DFT results

According to HSE06 on r2SCAN+rVV10 geometries, a slab model of the monoclinic Hf0.5Zr0.5O2 (110) surface (P21/c, free-standing, 8 cation layers) (interleaved Hf and Zr planes, both faces modified with 3 NH-for-O replacement(s) each per 38 Å² cell) (remark: not checked against measurements; sensitive to the arrangement of H) has an absolute electrostatic potential energy difference between the vacuum regions on either side of the slab of 0.00 eV and a change in ionization potential relative to the bare film (from the bulk VBM, averaged over both surfaces) of -0.79 eV.

According to LDA on r2SCAN+rVV10 geometries, a slab model of the monoclinic ZrO2 (011) surface (P21/c, free-standing, 8 cation layers) (double-sided NH3 adsorption, 1 per side per 38 Å² cell) (remark: not checked against measurements; sensitive to the arrangement of H) has an absolute electrostatic potential energy difference between the vacuum regions on either side of the slab of 0.01 eV.

According to HSE06 on r2SCAN+rVV10 geometries, a slab model of the monoclinic HfO2 (-111) surface (P21/c, free-standing, 2 cation layers) (double-sided H2O adsorption, 4 per side per 44 Å² cell) (remark: not checked against measurements; some molecules are loosely bound and turn easily; sensitive to the arrangement of H) has an absolute electrostatic potential energy difference between the vacuum regions on either side of the slab of 0.00 eV and a change in ionization potential relative to the bare film (from the bulk VBM, averaged over both surfaces) of -1.72 eV.